With MS-B86bl, we obtain for MnPdNi4 in P4mm, #99 a DOS within ~0.4 eV of EF of 0.870 states/eV per atom, a spin polarisation in the vicinity of the Fermi level of -54.53 % and a maximum local spin moment of 3.783 μ_B.
Calculations on the (010) surface of Pd6ZnIn5 in C2/m, #12 (20.5-Å-thick slab) with DFT-HSE06 yield a DOS within ~0.2 eV of EF of 0.302 states/eV per atom.
Calculations on the neutral V(I) defect (next to 6 Sr) in SrCaNI in P-6m2, #187 (supercell size: 32 atoms) with DD-r²SCANH yield a calculated widest gap in the density of states around EF of 1.403 eV and a calculated occupied-unoccupied gap of 0.000 eV.
Calculations on the (101) surface of Fe6Co in I4/mmm, #139 (8.3-Å-thick slab) with DFT-PBEsol yield a specific surface energy of 3.09 J m-2.
With DFT (LDA), we obtain for NiCu5In2 in P4/mmm, #123 a DOS within ~0.4 eV of EF of 0.391 states/eV per atom.
Calculations on the (11-20) surface of NiCu4Al2 in R3m, #160 (5.3-Å-thick slab) with DFT-HSE06 yield a calculated electronic band gap of 0.00 eV.
Calculations on CdZnS2 in Cm with DFT-HSE06 yield a calculated electronic band gap of 2.52 eV.
Calculations on Pb substituting for Pd in PdSe2 in Pa-3 (25% Pb) with DFT-r2SCAN yield a lattice parameter along the a axis of 6.460 Å, a mean distance between the dopant and its 6 nearest neighbours of 3.040 Å and a ΔV/V (per-atom volumes) of 11.15 %.
With DFT-r2SCAN, we obtain for the Al(Ga) defect (13-fold site) in BaPtPd2Ga4 in R-3m, #166 (1-in-16 replacement) a lattice parameter along the a axis of 4.301 Å, a c of 29.47 Å, a mean distance between the dopant and its 13 nearest neighbours of 2.827 Å and a ΔV/V (per-atom volumes) of -0.054 %.
With PET-MAD-S 1.6 (machine-learned potential), we obtain for a neutral Nb vacancy (8-fold site) in Ti4Nb3Pd in Pmmm (32-atom cell, from the pure elements) an E_f of 1.53 eV.
Calculations on the (11-20) surface of CaCuZnAl in R3m, #160 (4.2-Å-thick slab) with r²SCAN+D3(BJ) (remark: doubtful: it includes the strain energy of another functional's geometry) yield a specific surface energy of 1.26 J m-2.
Calculations on GaAl3Sb4 in Pmm2, #25 with DD-RSH-CAM yield a calculated widest gap in the density of states around EF of 1.367 eV and a calculated occupied-unoccupied gap of 1.367 eV.
Calculations on the (010) surface of NbMo4 in Fmmm (9.0 Å film) with DFT-r2SCAN yield a DOS within ~0.2 eV of EF of 0.831 states/eV per atom.
With r²SCAN+rVV10, we obtain for Hf2TaIr in P4/mmm, #123 a mean atomic volume of 18.3 Å³/atom.
Calculations on SnSiO4 in Pmmm with LDA+U yield an electron effective mass m* of 0.28 m_0.
Calculations on the Zr(La) defect in MgLaSn in P-62m, #189 (1-in-9 replacement) with PET-OMat-S (machine-learned potential) yield an energy of substitution of 1.46 eV.
With DFT-HSE06, we obtain for the (010) surface of GdRu2B2 in Fddd, #70 (8.9-Å-thick slab) (remark: doubtful: it includes the strain energy of another functional's geometry) a specific surface energy of 2.18 J m-2.
With r²SCAN+rVV10, we obtain for MgCd2ZnO4 in C2/m, #12 (remark: doubtful) a direction-averaged hole mass mh (harmonic mean) of 0.902 m_0.
With DFT-HSE06, we obtain for the (101) surface of Mg4HfAg5 in P4/mmm, #123 (6.3-Å-thick slab) (remark: doubtful: it includes the strain energy of another functional's geometry) a specific surface energy of 1.15 J m-2.
With r²SCAN+D3(BJ)-ATM, we obtain for the (010) surface of KNaC2 in Pnma, #62 (8.2-Å-thick slab) a specific surface energy of 0.58 J m-2.
With HSE12s, we obtain for Y substituting for La (9-fold site) in La2Pt2Ge3 in P21/m (1 in 8) a DOS within ~0.4 eV of EF of 0.305 states/eV per atom.
With DFT-HSE06, we obtain for the (010) surface of Ga2AlNAs2 in Cm (3.7 Å film) (remark: doubtful: it includes the strain energy of another functional's geometry) a specific surface energy of 0.45 J m-2.
Calculations on SnO2 in C2/m with GAM yield a formation enthalpy of -1.48 eV per atom. Measurements on SnO2 (rutile, P42/mnm) find a formation enthalpy of -138.8 kcal/mol.
Calculations on the neutral Pt(Fe) defect (next to 6 Co and 6 Fe) in Fe2Co2Pt in R3m, #160 (pure-element reservoirs, 35-atom supercell) with DFT-PBEsol yield an E_f of -0.65 eV.
With DFT-PBEsol, we obtain for the neutral S(i) defect in BaMgSiS4 in P21/m, #11 (pure-element reservoirs, 28-atom supercell) an E_f of 0.36 eV.
With DFT-HSE06, we obtain for Ru4Ir4Ni in I4/mmm (remark: doubtful: it includes the strain energy of another functional's geometry) a formation enthalpy of 0.03 eV per atom.
With PET-OMAD-S (machine-learned potential), we obtain for the (101) surface of KRh2P2 in I4/mmm, #139 (3.7-Å-thick slab) a specific surface energy of 1.07 J m-2.
With PET-OMAD-S (machine-learned potential), we obtain for In2AlBSb4 in Cm a lowest zone-center optical phonon frequency (negative if imaginary) of 28.15 cm^-1.
Calculations on Zn4TeSe3 in R-3m with HSE06+D3 yield an electron effective mass m* of 0.23 m_0.
With DFT-r2SCAN, we obtain for the Bi(Sn) defect in RhSn2 in I4/mcm, #140 (1-in-16 replacement) a DOS within ~0.4 eV of EF of 0.368 states/eV per atom.
With PBEsol+U, we obtain for Hf4Zr2TiN7 in R3m a DOS within ~0.4 eV of EF of 0.336 states/eV per atom.
Calculations on the Ti(Nb) defect (site 3 of 3) in NbSe2 (niobium diselenide) in P-6m2, #187 (1-in-12 replacement) with HSE06+D3(BJ) yield a maximum local spin moment of 0.721 μ_B.